| compound | case | method | result |
|---|---|---|---|
| zinc blende GaN with Li on 12.5% of the cation sites and Si on 25% of the cation sites | stress-free, one quasi-random Ga30Si12Li6N48 cell | r2SCAN+rVV10 | effective coordination number of Ga 3.8; mean bond length of Ga 1.930 Å; effective coordination number of Li 3.8; mean bond length of Li 1.979 Å; effective coordination number of Si 3.9; mean bond length of Si 1.764 Å |
| cubic rocksalt (B1) GaN with magnesium and germanium substituting 25% and 25% of the cations, respectively | stress-free, Ga24Mg12Ge12N48 SQS supercell, one configuration | r2SCAN+rVV10 | effective coordination number of Ga 5.8; mean bond length of Ga 2.102 Å; effective coordination number of Ge 5.8; mean bond length of Ge 2.028 Å; effective coordination number of Mg 5.9; mean bond length of Mg 2.180 Å |
| cubic rocksalt (B1) GaN with lithium and tantalum substituting 8.33% and 8.33% of the cations, respectively | stress-free, Ga40Li4Ta4N48 SQS supercell, one configuration | r2SCAN+rVV10 | effective coordination number of Ga 5.8; mean bond length of Ga 2.102 Å; effective coordination number of Ta 5.6; mean bond length of Ta 2.075 Å; effective coordination number of Li 5.9; mean bond length of Li 2.217 Å |
| wurtzite GaN alloyed with Be and Ge at 16.7% and 16.7% of the cation sites, respectively | stress-free, Ga32Be8Ge8N48 SQS supercell, one configuration | r2SCAN+rVV10 | effective coordination number of Ga 4.0; mean bond length of Ga 1.935 Å; effective coordination number of Be 3.8; mean bond length of Be 1.795 Å; effective coordination number of Ge 4.0; mean bond length of Ge 1.870 Å |
| gallium-doped Hf0.75Zr0.25O2, monoclinic P21/c polymorph, 12.5% cation-site substitution, 3.12% of O sites vacant as compensation | stress-free, Hf21Zr7Ga4O62 SQS supercell, one configuration | r2SCAN+rVV10 | effective coordination number of Ga 5.2; mean bond length of Ga 1.969 Å; effective coordination number of Hf 6.4; mean bond length of Hf 2.109 Å; effective coordination number of Zr 6.5; mean bond length of Zr 2.132 Å |
| Sr-Ge co-doped h-BN-like GaN (16.7% Sr, 16.7% Ge of cation sites), constrained to be planar | stress-free, Ga32Sr8Ge8N48 SQS supercell, one configuration | r2SCAN+rVV10 | effective coordination number of Ga 3.5; mean bond length of Ga 1.955 Å; effective coordination number of Sr 4.6; mean bond length of Sr 2.420 Å; effective coordination number of Ge 4.0; mean bond length of Ge 1.907 Å |
| Mg-Ti co-doped h-BN-like GaN (8.33% Mg, 8.33% Ti of cation sites), constrained to be planar | pinned to the wurtzite polymorph's (0001) surface mesh, biaxial in-plane strain of -2%, cation disorder from a single Ga40Mg4Ti4N48 SQS | r2SCAN+rVV10 | effective coordination number of Ga 3.1; mean bond length of Ga 1.822 Å; effective coordination number of Mg 3.4; mean bond length of Mg 1.932 Å; effective coordination number of Ti 3.5; mean bond length of Ti 1.861 Å |